formula	system	method	remark	core-level Hf 4f7/2 binding energy (from the vacuum level of the adsorbate-free surface, calibrated to one measured line) [eV]
(-111)-oriented monoclinic HfO2 after surface hydroxylation (2.3 × 10¹⁴ terminal and 2.3 × 10¹⁴ bridging OH groups/cm²)	surface Hf atom (bonded to 6 O, and to O of the adsorbate; 1.8 Å below the adsorbate-free surface's top heavy atom) beside intact adsorbed SiMe3(OH), θ = 0.76 nm⁻²	HSE06 ΔSCF on r2SCAN+rVV10 geometries	its lab check passed, but had no case like this; its calibration, in a metal, may not carry over; less sure for a transition metal in a compound	21.51